HSE06 predicts that nitrogen on the oxygen site (NO) (site 1 of 2) in BiAuOSe (P2_1) (site fraction 1/8) has a calculated widest gap in the density of states around EF of 1.141 eV and a calculated energy gap between occupied and unoccupied states of 0.000 eV.

r2SCAN gives a neutral vanadium monovacancy (v_V) in VCsN2 (Fd-3m) (32 atoms/cell) a calculated widest gap in the density of states around EF of 0.740 eV and a calculated energy gap between occupied and unoccupied states of 0.000 eV.